Simulation summary

r2SCAN+rVV10//rev-vdW-DF2 predicts that the reaction IrCp(CO)2* → Ir(cyclo[CCHCHCHCH])(CO)2* + H* on Ir(111) precovered with 5.6 CO per nm² (A = 1.61 nm²) (remark: the same calculation in rev-vdW-DF2 missed its lab check on clean surfaces' barriers; an adsorbate's ring lies on the surface, and has nearly left its metal) has an E_a from the adsorbed reactant of 0.58 eV.